## Cu2 Ge1 La6 Se14 Si1 in P3, under uniaxial strain of -3.6% in the [1$\bar{1}$00] direction
PET-MAD-S 1.6 (machine-learned potential) results
remark: without LO-TO splitting
maximum zone-center phonon frequency (no LO-TO splitting): 420 cm-1

## Ba1 I1 Se1 in C2/m
PET-OMat-S (machine-learned potential) results
ω$_{max}$(Γ) of the simulation cell: 258.9 cm-1

## HfRuIBr5 in Cm
r²SCAN+D3(BJ) results
remark: doubtful
average electron effective mass: 1.09 m_0

## Ba4 S7 Se1 Sn2 in P1
DFT-r2SCAN results
remark: doubtful: the cells may differ in a second way, such as a distortion that only some of them made, so their differences needn't come from the stated change
static ε$_{r}$: 13.0

## TaWS3Te in P3m1
rVV10 results
elastic stiffness constant C$_{33}$: 63.30 GPa
elastic stiffness constant C$_{44}$: 10.09 GPa
VRH Poisson's ratio: 0.268

## Ag1 S1 Sc1 Se1 in Cm, (010) in-plane biaxial strain of -1%
revTPSS results
computed minimum direct band gap: 1.456 eV

## I6 Li1 Na1 Zn2 in Cm
PET-MAD-S 1.6 (machine-learned potential) results
average volume per atom: 34.8 Å³ per atom

## C1 Sc3 in R$\bar{3}$m
DFT-PBEsol results
crystallographic density D$_{x}$: 3.196 g/cm3
⟨d$_{NN}$⟩: 2.507 Å
a: 3.275 Å
cell length c: 24.64 Å
mean distance between the Sc site and its first-shell neighbors: 2.992 Å